DFT results

| crystal | system | functional | remark | result |
|---|---|---|---|---|
| amorphous InGaZnO_x (In/Ga/Zn molar ratio 10/1/1) | nearest metal to an H on metal at an O vacancy holding one H (charge +1) | r²SCAN ΔSCF | not checked against measurements; a learned potential made the glass; some sites aren't minima in HSE06 | site-to-site variation (1σ) in the Ga 2p core-level shift across the 6 sites where the atom in question is Ga 0.28 eV |
| a-GaZnO (Ga:Zn = 1:2) | metal atom (of those within 4 Å) whose 1s level changes most at interstitial H (charge +1) | LAK ΔSCF on r²SCAN geometries | not checked against measurements; a learned potential made the glass; most sites include a lasting rearrangement of the glass | site-to-site variation (1σ) in the Ga 2p core-level shift across the 10 sites where the atom in question is Ga 0.25 eV |
| a-GaZnO (Ga:Zn = 1:1) | metal with a share of the trapped electrons at interstitial H (charge -1; with two electrons trapped on metals) | LAK ΔSCF on r²SCAN geometries | not checked against measurements; a learned potential made the glass; some sites may ionize in a larger cell; most sites include a lasting rearrangement of the glass | site-to-site variation (1σ) in the Ga 2p core-level shift across the 38 sites where the atom in question is Ga 0.27 eV; site-to-site variation (1σ) in the Zn 2p core-level shift across the 27 sites where the atom in question is Zn 0.39 eV |